First-principles data

Compound, Symmetry, Case, Method, Separation of the ruthenium–silicon neighbours most extended by the load at 10% applied compressive strain [Å]
cubic RuSi, "Pm-3m, cubic", "compressive loading in the [111] direction, uniaxial stress state", r2SCAN meta-GGA, 2.581